Simulation summary

compound & space group & functional & density of states within about 0.2 eV of the Fermi energy [states/eV per atom] \\
\hline
trigonal WReSeTe3 & P3m1 & r2SCAN+rVV10 & 0.528 \\